Computed values

- cubic RbCl(110)/rhombohedral NaTmS2(10-14) heterointerface: r²SCAN+rVV10 with HSE06 band edges (remark: 4f levels left out) valence-band offset (RbCl minus NaTmS2) -2.53 eV, conduction-band offset (RbCl minus NaTmS2) 0.599 eV
- P4mm PbTiO3(100) on P63/mmc InSe(0001): r²SCAN+rVV10 with HSE06 band edges valence-band offset (PbTiO3 minus InSe) -0.245 eV, conduction-band offset (PbTiO3 minus InSe) 1.49 eV
- cubic ZnSe(110)/rhombohedral B(11-20) heterointerface, lattice match 2: r²SCAN+rVV10 with HSE06 band edges valence-band offset (ZnSe minus B) -1.23 eV, conduction-band offset (ZnSe minus B) -0.936 eV
- hexagonal K3P(0001)/hexagonal MoTe2(0001) heterointerface: r²SCAN+rVV10 with HSE06 band edges valence-band offset (K3P minus MoTe2) 0.644 eV, conduction-band offset (K3P minus MoTe2) 0.308 eV
- cubic SrZrO3(100)/monoclinic HfSe3(001) heterointerface: r²SCAN+rVV10 with HSE06 band edges valence-band offset (SrZrO3 minus HfSe3) -0.500 eV, conduction-band offset (SrZrO3 minus HfSe3) 3.52 eV
- cubic ZnS(110)/trigonal CaI2(0001) heterointerface: r²SCAN+rVV10 with HSE06 band edges valence-band offset (ZnS minus CaI2) 0.325 eV, conduction-band offset (ZnS minus CaI2) -0.550 eV
- hexagonal BN(0001)/orthorhombic Ca2Sn(101) heterointerface: r²SCAN+rVV10 with HSE06 band edges valence-band offset (BN minus Ca2Sn) -4.12 eV, conduction-band offset (BN minus Ca2Sn) 1.02 eV
- hexagonal MoSe2(0001)/hexagonal K3Sb(0001) heterointerface: r²SCAN+rVV10 with HSE06 band edges valence-band offset (MoSe2 minus K3Sb) -0.902 eV, conduction-band offset (MoSe2 minus K3Sb) -0.369 eV
- monoclinic AlNbO4(20-1)/antifluorite Na2O(110) heterointerface: r²SCAN+rVV10 with HSE06 band edges valence-band offset (AlNbO4 minus Na2O) -3.24 eV, conduction-band offset (AlNbO4 minus Na2O) -1.72 eV
- P21/m TiS3(10-1) on P-3m1 HfSe2(0001): r²SCAN+rVV10 with HSE06 band edges valence-band offset (TiS3 minus HfSe2) 0.285 eV, conduction-band offset (TiS3 minus HfSe2) 0.372 eV
- rhombohedral NaYS2(0001)/rhombohedral RbYS2(0001) heterointerface: r²SCAN+rVV10 with HSE06 band edges valence-band offset (NaYS2 minus RbYS2) -0.168 eV, conduction-band offset (NaYS2 minus RbYS2) -0.208 eV
- trigonal Ho2O2Se(0001)/tetragonal BaSe3(100) heterointerface, lattice match 2: r²SCAN+rVV10 with HSE06 band edges (remark: 4f levels left out) valence-band offset (Ho2O2Se minus BaSe3) 0.813 eV, conduction-band offset (Ho2O2Se minus BaSe3) 1.92 eV
- Pnnm FeAs2(101) on C2/c Ba2ZnO3(001), fit 2: r²SCAN+rVV10 with HSE06 band edges valence-band offset (FeAs2 minus Ba2ZnO3) 2.34 eV, conduction-band offset (FeAs2 minus Ba2ZnO3) -0.808 eV
- cubic ZnS(110)/orthorhombic Ta3N5(001) heterointerface, lattice match 2: r²SCAN+rVV10 with HSE06 band edges valence-band offset (ZnS minus Ta3N5) -0.381 eV, conduction-band offset (ZnS minus Ta3N5) 0.788 eV
- cubic CsF(100)/tetragonal Ag2BaGeS4(001) heterointerface: r²SCAN+rVV10 with HSE06 band edges valence-band offset (CsF minus Ag2BaGeS4) -2.60 eV, conduction-band offset (CsF minus Ag2BaGeS4) 3.11 eV
- monoclinic HfS3(001)/cubic Ge(111) heterointerface: r²SCAN+rVV10 with HSE06 band edges valence-band offset (HfS3 minus Ge) -0.887 eV, conduction-band offset (HfS3 minus Ge) 0.379 eV